Q: What does r²SCAN+rVV10 give for C16H12BClN2 (P2_1)?
A: The avg. Bader charge (C) is 0.00 e, the avg. Bader charge (H) is 0.11 e, the avg. Bader charge (B) is 2.21 e, the avg. Bader charge (N) is -1.58 e and the avg. Bader charge (Cl) is -0.27 e.

Q: What does r²SCAN+rVV10 give for C15H13NO5S (P-1)?
A: The avg. Bader charge (C) is 0.11 e, the avg. Bader charge (H) is 0.10 e, the avg. Bader charge (O) is -0.93 e, the avg. Bader charge (N) is 0.35 e and the avg. Bader charge (S) is 1.38 e.

Q: What does r²SCAN give for SmSbO4 (P2_1/c)?
A: The avg. Bader charge (Sm) is 2.26 e, the avg. Bader charge (Sb) is 3.09 e and the avg. Bader charge (O) is -1.34 e.

Q: What does r²SCAN give for VCu3Au4 intermetallic (Pmma)?
A: The avg. Bader charge (V) is 1.23 e, the avg. Bader charge (Cu) is 0.30 e and the avg. Bader charge (Au) is -0.53 e.

Task: estimate the r²SCAN result for ordered Sr0.8125Ca0.1875 (Amm2).
Answer: avg. Bader charge (Sr) 0.27 e and avg. Bader charge (Ca) -1.15 e

Q: What does r²SCAN give for Bi2SnO5 (Pnma)?
A: The avg. Bader charge (Bi) is 1.94 e, the avg. Bader charge (Sn) is 2.58 e and the avg. Bader charge (O) is -1.29 e.

Task: estimate the r²SCAN+rVV10 result for ordered RaSe0.8S0.2 (Immm).
Answer: avg. Bader charge (Ra) 1.48 e, avg. Bader charge (Se) -1.47 e and avg. Bader charge (S) -1.50 e

Q: What does r²SCAN give for MgInAlO4 (magnesium indium aluminum oxide) (P4_122)?
A: The avg. Bader charge (Mg) is 1.75 e, the avg. Bader charge (In) is 1.87 e, the avg. Bader charge (Al) is 2.59 e and the avg. Bader charge (O) is -1.55 e.

Q: What does r²SCAN+rVV10 give for K7NbAs4 (Pmn21)?
A: The avg. Bader charge (K) is 0.74 e, the avg. Bader charge (Nb) is 1.32 e and the avg. Bader charge (As) is -1.62 e.

Task: estimate the r²SCAN result for Zn7Al2 (P-31m).
Answer: avg. Bader charge (Zn) -0.16 e and avg. Bader charge (Al) 0.57 e

Q: What does r²SCAN+U give for SrCoRuO5 (strontium cobalt ruthenium oxide) (C2/c)?
A: The avg. Bader charge (Sr) is 1.66 e, the avg. Bader charge (Co) is 1.61 e, the avg. Bader charge (Ru) is 2.19 e and the avg. Bader charge (O) is -1.09 e.

Q: What does r²SCAN+rVV10 give for CsKGeTe3 (P-1)?
A: The avg. Bader charge (Cs) is 0.78 e, the avg. Bader charge (K) is 0.81 e, the avg. Bader charge (Ge) is 0.47 e and the avg. Bader charge (Te) is -0.69 e.

Task: estimate the r²SCAN result for Ti6ZnBi2 intermetallic (P-62m).
Answer: avg. Bader charge (Ti) 0.92 e, avg. Bader charge (Zn) -2.08 e and avg. Bader charge (Bi) -1.72 e

Q: What does r²SCAN give for Ba4Pb2Zn4B14O31 (P1)?
A: The avg. Bader charge (Ba) is 1.69 e, the avg. Bader charge (Pb) is 1.39 e, the avg. Bader charge (Zn) is 1.34 e, the avg. Bader charge (B) is 2.42 e and the avg. Bader charge (O) is -1.57 e.

Q: What does r²SCAN give for La2CuSnS5 (lanthanum copper tin sulfide) (Cmc2_1)?
A: The avg. Bader charge (La) is 1.90 e, the avg. Bader charge (Cu) is 0.50 e, the avg. Bader charge (Sn) is 1.30 e and the avg. Bader charge (S) is -1.12 e.

Task: estimate the r²SCAN result for GaVS2 (gallium vanadium sulfide) (P-6m2).
Answer: avg. Bader charge (Ga) 0.37 e, avg. Bader charge (V) 1.42 e and avg. Bader charge (S) -0.89 e

Q: What does r²SCAN give for Sc2CS (P6_3/mmc)?
A: The avg. Bader charge (Sc) is 1.78 e, the avg. Bader charge (C) is -2.17 e and the avg. Bader charge (S) is -1.39 e.

Task: estimate the r²SCAN result for Zn7Al5 intermetallic (C2/m).
Answer: avg. Bader charge (Zn) -0.37 e and avg. Bader charge (Al) 0.51 e

Task: estimate the r²SCAN result for Ta6MnIn intermetallic (Pm-3).
Answer: avg. Bader charge (Ta) 0.20 e, avg. Bader charge (Mn) -0.36 e and avg. Bader charge (In) -0.82 e

Q: What does r²SCAN+rVV10 give for RbCd2InBr6 (rubidium cadmium indium bromide) (C2/c)?
A: The avg. Bader charge (Rb) is 0.86 e, the avg. Bader charge (Cd) is 1.06 e, the avg. Bader charge (In) is 0.74 e and the avg. Bader charge (Br) is -0.62 e.

Q: What does r²SCAN give for CrAlB (chromium aluminum boride) (Cmcm)?
A: The avg. Bader charge (Cr) is 0.16 e, the avg. Bader charge (Al) is 0.99 e and the avg. Bader charge (B) is -1.16 e.

Task: estimate the r²SCAN result for Pd5Te (palladium telluride) (C2/m).
Answer: avg. Bader charge (Pd) -0.10 e and avg. Bader charge (Te) 0.48 e

Q: What does r²SCAN give for Y5In (Cmmm)?
A: The avg. Bader charge (Y) is 0.55 e and the avg. Bader charge (In) is -2.29 e.

Task: estimate the r²SCAN+rVV10 result for HgAlSeBr (P3m1).
Answer: avg. Bader charge (Hg) 0.01 e, avg. Bader charge (Al) 2.25 e, avg. Bader charge (Se) -1.49 e and avg. Bader charge (Br) -0.78 e

Task: estimate the r²SCAN result for La8Cu3O16 (lanthanum copper oxide) (P1).
Answer: avg. Bader charge (La) 2.12 e, avg. Bader charge (Cu) 1.23 e and avg. Bader charge (O) -1.29 e

Task: estimate the r²SCAN result for Ca2Pd2Zn15 intermetallic (R-3m).
Answer: avg. Bader charge (Ca) 1.38 e, avg. Bader charge (Pd) -0.62 e and avg. Bader charge (Zn) -0.10 e

Q: What does r²SCAN+rVV10 give for As5Te7At (Cm)?
A: The avg. Bader charge (As) is 0.17 e, the avg. Bader charge (Te) is -0.10 e and the avg. Bader charge (At) is -0.15 e.

Task: estimate the r²SCAN result for Ba3SrBiO6 (R-3).
Answer: avg. Bader charge (Ba) 1.54 e, avg. Bader charge (Sr) 1.54 e, avg. Bader charge (Bi) 2.06 e and avg. Bader charge (O) -1.37 e

Task: estimate the r²SCAN result for La2Ni2Zn15 intermetallic (R-3m).
Answer: avg. Bader charge (La) 1.41 e, avg. Bader charge (Ni) -0.30 e and avg. Bader charge (Zn) -0.15 e

Q: What does r²SCAN+U give for Sr2MnHfO6 (C2/m)?
A: The avg. Bader charge (Sr) is 1.62 e, the avg. Bader charge (Mn) is 2.05 e, the avg. Bader charge (Hf) is 2.64 e and the avg. Bader charge (O) is -1.32 e.

Q: What does r²SCAN give for Y2Cu3Al intermetallic (P6_3/mmc)?
A: The avg. Bader charge (Y) is 1.48 e, the avg. Bader charge (Cu) is -1.06 e and the avg. Bader charge (Al) is 0.22 e.

Q: What does r²SCAN give for TlCu4Se3 (thallium copper selenide) (P4/mmm)?
A: The avg. Bader charge (Tl) is 0.60 e, the avg. Bader charge (Cu) is 0.41 e and the avg. Bader charge (Se) is -0.74 e.